{"compound": "VSe2", "space_group": "R-3m", "method": "r2SCAN+D3(BJ)", "density of states N(E) averaged over approximately EF ± 0.2 eV [states/eV per atom]": 0.540, "Fermi velocity averaged over the Fermi surface [10⁵ m/s]": 1.557, "spin polarization near the Fermi level [%]": 83.80, "maximum site-projected spin moment [Bohr magnetons]": 1.316}